Computed values

[r2SCAN] YPd14Sn (P4/mmm): average volume of yttrium atoms by Bader partitioning = 12.6 Å^3, average volume of palladium atoms by Bader partitioning = 16.0 Å^3, average volume of tin atoms by Bader partitioning = 15.4 Å^3
[r²SCAN+SOC] Na6OSI2 (Fm-3m): spin-orbit split-off energy = 0.16 eV, valence-band spin splitting = 0.00 meV, valence-band linear Rashba/Dresselhaus spin-splitting coefficient = 0.00 eV Å, conduction-band spin splitting = 0.00 meV, k-linear conduction-band spin-splitting coefficient = 0.00 eV Å
[r²SCAN shifted to the HSE06 gap] CeZr2GeO8 (I-42m): threshold energy for direct absorption of 1 per micrometer = 3.54 eV, computed absorption onset energy minus bandgap = 0.05 eV, threshold energy for direct absorption of 10 per micrometer = 3.68 eV, optical absorption coefficient for vertical transitions at a wavelength of 589 nm = 0.00 per μm, ideal PCE at 0.5 μm absorber thickness (direct transitions only) = 1.1 %
[r2SCAN] Zn5GaAl2 (Pbam): g(E_F) = 0.28 per eV per atom
[r²SCAN+rVV10] C10H10F6N2O4 (P2_1/c): energy above the convex hull = 212 meV atom⁻¹, energy of cohesion = 4.76 eV per atom, density = 1.74 g/cm³
[r²SCAN+U] Ca3Co2Te2O12 (P1): electron effective mass along [110] = 6.8 m₀, effective electron mass at 11° to the c direction = 36 m₀
[r2SCAN] PdPtSe2 (P-4m2): real part ε_1 of the complex permittivity for 633 nm light = 13, imaginary part of the dielectric function at 633 nm = 18
[r²SCAN+rVV10] C26H18Cl6FeN10S2 (P-1): d_NN(C–H) = 1.08 Å, d_NN(C–N) = 1.18 Å, d_NN(N–N) = 1.31 Å, d_NN(C–S) = 1.63 Å, d_NN(C–Cl) = 1.77 Å, d_NN(Fe–N) = 1.91 Å
[r2SCAN] K2GeF4 (Cmcm): volume = 18.7 Å^3/atom
[r²SCAN+rVV10] KErMgCl6 (P-31c): energy separation between the two highest valence bands = 0.00 eV
[r²SCAN+U shifted to the HSE06 gap] Sr3CoIrO6 (C2/c): computed absorption onset energy minus bandgap = 0.09 eV, threshold energy for direct absorption of 10 per micrometer = 1.92 eV, optical absorption coefficient for vertical transitions at a wavelength of 589 nm = 16 per μm, ideal PCE at 0.5 μm absorber thickness (direct transitions only) = 16.5 %
[r²SCAN shifted to the HSE06 gap] BiTiNbO6 (P-31c): refractive index extrapolated to infinite wavelength = 2.38, optical dielectric constant = 5.67, real refractive index (589 nm) = 2.49, birefringence in the long-wavelength limit = 0.056, optical birefringence at 589 nm = 0.053, Abbe coefficient = 16
[HSE06] C4HClN2S2 (P2_1/c): computed VBM–CBM gap = 2.34 eV
[r²SCAN+rVV10] K3At2Cl (P-3m1): in-plane (ab) electron effective mass = 0.33 m₀, electron effective mass m_e* along the c direction = 0.31 m₀
[r²SCAN+U] Zn2Cr3O8 (P6_3mc): m_e* (DOS) = 7.3 m₀, CB effective density of states at 300 K = 4.9e+20 cm^-3, energy distance to the next-lowest conduction band with the same spin orientation = 0.00 eV, energy distance to the bottom of the conduction band of opposite spin = 2.01 eV, hole mass = 5.1 m₀, m_h* (DOS) = 9.3 m₀
[r2SCAN] La4GeN2 (Cmcm): g(E_F) = 0.53 per eV per atom